Simulation summary

[r²SCAN+rVV10] AlCuMo (Fmmm): density of states N(E) averaged over approximately EF ± 0.2 eV = 0.448 states/eV per atom
[hybrid DFT (HSE06)] Be2Zn3Se4Te (R3m), -3% biaxial strain in the (11-20) plane, other dimensions held: lowest zone-center optical phonon frequency (negative if imaginary) = 38.77 1/cm
[LAK] FeI4Li (I-4) (remark: not the ground state): magnetic moment per atom = 0.83 Bohr magnetons per atom
[DFT (r2SCAN)] Ru2Ta (I4/mmm): formation enthalpy = -0.08 eV/atom
[rVV10] Mo2S8TaV (Pmm2): lowest zone-center optical phonon frequency (negative if imaginary) = 23.71 1/cm
[DFT (PBEsol)] Au6Hg2Pt3Zn (Cmm2): speed of sound (longitudinal, polycrystalline) = 3.333 km/s, vt (polycrystal) = 1.291 km/s, Debye temperature derived from elastic moduli = 170.4 K
[PET-OMAD-S (machine-learned potential)] VAl (Cmmm) (remark: doubtful: it relaxed to a cell whose proportions differ from the given one's by over 8%): formation enthalpy = -0.21 eV/atom
[DFT (r2SCAN)] ordered Hg0.8Zn0.2S (I-4m2) (remark: without LO-TO splitting): maximum zone-center phonon frequency (no LO-TO splitting) = 283 1/cm
[DFT (PBEsol)] AgInSSe (R-3m): calculated band-gap energy = 0.00 eV
[optB88-vdW] Al3RhRu2 (Cmmm): formation enthalpy = -0.78 eV/atom
[DFT (r2SCAN)] AuBiKRb (Ama2): cell volume per atom = 37.8 Å³ per atom
[DFT (r2SCAN)] Rb3KI4 (Cmmm): calculated band-gap energy = 4.47 eV
[DFT (r2SCAN)] ZnSiN2 (I-42d): lowest zone-center optical phonon frequency (negative if imaginary) = 185.1 1/cm, average ε∞ = 4.851, orientationally averaged refractive index in the long-wavelength limit = 2.203, signed birefringence (nε − nω) = -0.032 [observed: ZnSiN2 (Pna21): refractive index 2.18 (film, at 676.4 nm, in the basal plane, TM guided mode, assumed to be n_y)]
[DFT (r2SCAN)] AlMoNi (P-6m2) (remark: doubtful): formation enthalpy = -0.10 eV/atom
[mTASK] half-Heusler GeHfPt: directional harmonic mean hole mass ⟨1/mh*⟩⁻¹ = 0.269 m_e
[AM05] Cd2Mg3S2Te3 (R3m) (remark: without LO-TO splitting): maximum zone-center phonon frequency (no LO-TO splitting) = 309 1/cm
[MACE-MPA-0 (machine-learned potential)] ordered Mg0.5Zn0.5Sr (Fm-3m): compression modulus = 21 GPa
[DFT (r2SCAN)] MgN4TiZnZr (P2/m) (remark: doubtful): electron effective mass m* = 0.54 m_e
[PET-OMat-S (machine-learned potential)] AgInSe3Zn (Cm): G_VRH = 16.68 GPa, polycrystalline Young's modulus (Hill) = 44.78 GPa, Poisson's ratio (Hill) = 0.342, speed of sound (longitudinal, polycrystalline) = 3.603 km/s, vt (polycrystal) = 1.765 km/s, Debye temperature derived from elastic moduli = 196.4 K
[r²SCAN+D3(BJ)] CaSiZn (P4/nmm): calculated band-gap energy = 0.00 eV
[hybrid DFT (HSE06)] Ga2LaNi2Sc (P-3m1): lowest zone-center optical phonon frequency (negative if imaginary) = 66.57 1/cm
[PET-MAD-S 1.6 (machine-learned potential)] Pb2CdSn3S6 (C2/m): lowest zone-center optical phonon frequency (negative if imaginary) = -47.70 1/cm
[PET-OMat-S (machine-learned potential)] Co2NiPt5 (I4/mmm): cell volume per atom = 14.1 Å³ per atom
[DFT (PBEsol)] Si6V2W (C222): Debye temperature derived from elastic moduli = 700.8 K